Simulation summary

At the PBEsol ΔSCF on r2SCAN+rVV10 geometries level, an N atom (in C12H31AlN3; bonded to H, 2 C and Al; donating an H bond to O) of reacted Al(NEt2)3 (turned into C12H31AlN3 (with H from the slab, on O)) on α-cristobalite SiO$_2$ (101) with silanol number α$_{OH}$ = 4.9 nm⁻² (single silanols) (coverage 0.61 per nm²) (remark: not checked against measurements; other products may be lower) shows a core-level N 1s binding-energy shift (relative to N bonded to 2 C and Al in gaseous Al(NEt2)3) of 2.79 eV.

According to r2SCAN ΔSCF on r2SCAN+rVV10 geometries, an N atom (in N2; bonded to N) of reacted N2O (split into N2 (on Ni) and O (on Si)) on clean (010) face of orthorhombic NiSi (Pnma, shortest axis b) (coverage 0.89 per nm²) (remark: not checked against measurements; the thin slab distorts; the surface is metastable, as it has a lower form; other products may be lower) has a shift in the nitrogen 1s binding energy with respect to nitrogen bonded to nitrogen in gaseous N$_2$O, once the adsorbate-free surface's work function is added of -4.50 eV, an initial-state part of the N 1s XPS chemical shift relative to nitrogen bonded to one neighboring nitrogen in N$_2$O vapor (work function of the surface before adsorption added) of 0.28 eV and a N 1s binding-energy shift due to final-state effects (relative to N bonded to N in N$_2$O gas, with the adsorbate-free surface's work function added) of -4.78 eV.

According to r2SCAN ΔSCF, the (N$_\text{C}$ + Si$_\text{C}$) complex in C (carbon) (Fd$\bar{3}$m) (charge +1, atom: N with 3 C at 1.54 Å and 1 Si at 1.72 Å, part of the defect) (remark: such values missed their lab check) has a ΔE$_B$(N 1s) relative to N_C (q = +1) of -0.77 eV, an initial-state component of the N 1s XPS chemical shift, referenced to nitrogen substituting for carbon in the +1 charge state of -1.08 eV and a N 1s XPS shift due to final-state effects (referenced to nitrogen substituting for carbon in the +1 charge state) of 0.31 eV.

According to HSE06 ΔSCF, an N atom (bonded to 1 Al at 1.90 Å and 3 Ga at 1.92 to 1.99 Å; 2.3 Å from the defect's centre; 6.2 Å into the Al0.25Ga0.75N from the interface at the Ga face (0001) of GaN) at interstitial H (charge -1; 4.8 Å into the Al0.25Ga0.75N from the interface at the Ga face (0001) of GaN) in a stack of fully strained Al$_{0.25}$Ga$_{0.75}$N on (0001) GaN (remark: atoms' shifts narrowly missed their lab check; one small model of the interface; the alloy is an ordered stand-in; includes this model's interface dipole) has a N 1s core-level shift relative to the mean binding energy inside defect-free GaN of -0.62 eV.